{"compound": "elementary step CNH* + * → NH* + C* on Ru(10-15)", "method": "harmonic transition-state theory on RPBE//rev-vdW-DF2", "log10 of the forward rate constant in s⁻¹ (200 °C)": 1.8, "log10 of the forward rate constant in s⁻¹ (300 °C)": 3.8, "log10 of the forward rate constant in s⁻¹ (400 °C)": 5.2, "log10 of the backward rate constant in s⁻¹ (300 °C, per site at unit coverages)": 3.5}
{"compound": "the reaction MoO(CH2CHCHCH2)* → MoO* + CH2CHCHCH2* on Mo(110)", "method": "harmonic transition-state theory on rev-vdW-DF2", "remark": "this method missed its lab check on barriers; close to its periodic image, so may depend on the cell's size", "log10 of the forward rate constant in s⁻¹ (200 °C)": 2.9, "log10 of the forward rate constant in s⁻¹ (300 °C)": 4.8, "log10 of the forward rate constant in s⁻¹ (400 °C)": 6.1}
{"compound": "elementary step CCO* + * → CO* + C* on Rh(111)", "method": "harmonic transition-state theory on rev-vdW-DF2", "remark": "this method missed its lab check on barriers", "log10 of the forward rate constant in s⁻¹ (200 °C)": 7.6, "log10 of the forward rate constant in s⁻¹ (300 °C)": 8.4, "log10 of the forward rate constant in s⁻¹ (400 °C)": 9.1, "log10 of the backward rate constant in s⁻¹ (300 °C, per site at unit coverages)": 2.0}
{"compound": "HCl* → Cl* + H* on CO-precovered Ir(111) (5.8 CO/nm²)", "system": "cell cross-section 1.03 nm^2", "method": "harmonic transition-state theory on rev-vdW-DF2", "remark": "this method missed its lab check on clean surfaces' barriers", "log10 of the forward rate constant in s⁻¹ (200 °C)": 11.4, "log10 of the forward rate constant in s⁻¹ (300 °C)": 11.3, "log10 of the forward rate constant in s⁻¹ (400 °C)": 11.3, "log10 of the backward rate constant in s⁻¹ (300 °C, per site at unit coverages)": 4.9}